DFT results

1. tetragonal Ca₂AuZn₇ [P4̄m2], 197Au Mössbauer spectrum: r²SCAN electric quadrupole splitting at the gold nucleus -0.62 mm/s, gold electric field gradient (Vzz) -5.85 ×10²¹ V/m², EFG asymmetry parameter η at the Au site 0.00
2. orthorhombic TaVNiIr [Pmmm], 193Ir Mössbauer spectrum: r²SCAN electric quadrupole splitting at the iridium nucleus -1.23 mm/s, iridium electric field gradient (Vzz) -7.96 ×10²¹ V/m², EFG asymmetry parameter η at the Ir site 0.08
3. tetragonal Y₂AuAl [P4/mmm], 197Au Mössbauer spectrum: r²SCAN electric quadrupole splitting at the gold nucleus -0.01 mm/s
4. tetragonal Mn₂RhAuN [P4/mmm], 197Au Mössbauer spectrum: r²SCAN electric quadrupole splitting at the gold nucleus 1.25 mm/s, gold electric field gradient (Vzz) 11.8 ×10²¹ V/m², EFG asymmetry parameter η at the Au site 0.00
5. orthorhombic CoAuSnSe₃ [Cmcm], 197Au Mössbauer spectrum: r²SCAN electric quadrupole splitting at the gold nucleus -3.45 mm/s, gold electric field gradient (Vzz) -32.5 ×10²¹ V/m², EFG asymmetry parameter η at the Au site 0.07
6. Zr3AuS [Cmcm], 197Au Mössbauer spectrum: r²SCAN electric quadrupole splitting at the gold nucleus -2.73 mm/s, gold electric field gradient (Vzz) -23.6 ×10²¹ V/m², EFG asymmetry parameter η at the Au site 0.76
7. tetragonal Pd₅Pt₄Au [P4/mmm], 197Au Mössbauer spectrum: r²SCAN electric quadrupole splitting at the gold nucleus 0.19 mm/s, gold electric field gradient (Vzz) 1.78 ×10²¹ V/m², EFG asymmetry parameter η at the Au site 0.00
8. Ir2Pt [Immm], 193Ir Mössbauer spectrum: r²SCAN electric quadrupole splitting at the iridium nucleus -0.40 mm/s, iridium electric field gradient (Vzz) -2.60 ×10²¹ V/m², EFG asymmetry parameter η at the Ir site 0.03
9. orthorhombic Ir₂AuZn₈ [Cmmm], 193Ir Mössbauer spectrum: r²SCAN electric quadrupole splitting at the iridium nucleus -1.11 mm/s, iridium electric field gradient (Vzz) -6.55 ×10²¹ V/m², EFG asymmetry parameter η at the Ir site 0.80
10. Cs2Au2UTe4 [C2/m], 197Au Mössbauer spectrum: r2SCAN+rVV10 electric quadrupole splitting at the gold nucleus 4.17 mm/s, gold electric field gradient (Vzz) 38.8 ×10²¹ V/m², EFG asymmetry parameter η at the Au site 0.28
11. tetragonal SrLaIr₄Ge₄ [P4/mmm], 193Ir Mössbauer spectrum: r²SCAN electric quadrupole splitting at the iridium nucleus -0.30 mm/s, iridium electric field gradient (Vzz) -1.87 ×10²¹ V/m², EFG asymmetry parameter η at the Ir site 0.54
12. monoclinic La₆AuAs₅ [C2/m], 197Au Mössbauer spectrum: r2SCAN+rVV10 electric quadrupole splitting at the gold nucleus -0.44 mm/s, gold electric field gradient (Vzz) -3.84 ×10²¹ V/m², EFG asymmetry parameter η at the Au site 0.72
13. tetragonal Zr₄RhIr [I422], 193Ir Mössbauer spectrum: r²SCAN electric quadrupole splitting at the iridium nucleus -2.54 mm/s, iridium electric field gradient (Vzz) -16.4 ×10²¹ V/m², EFG asymmetry parameter η at the Ir site 0.00
14. monoclinic Mn₂AuBr₈ [C2/m], 197Au Mössbauer spectrum: r2SCAN+rVV10 electric quadrupole splitting at the gold nucleus 0.43 mm/s, gold electric field gradient (Vzz) 4.06 ×10²¹ V/m², EFG asymmetry parameter η at the Au site 0.10
15. tetragonal La₂Pd₄AuSi₃ [P4̄m2], 197Au Mössbauer spectrum: r²SCAN electric quadrupole splitting at the gold nucleus 1.82 mm/s, gold electric field gradient (Vzz) 17.2 ×10²¹ V/m², EFG asymmetry parameter η at the Au site 0.00
16. Ba3Rh2IrO9 [R-3m], 193Ir Mössbauer spectrum: r²SCAN electric quadrupole splitting at the iridium nucleus 5.45 mm/s, iridium electric field gradient (Vzz) 35.4 ×10²¹ V/m², EFG asymmetry parameter η at the Ir site 0.00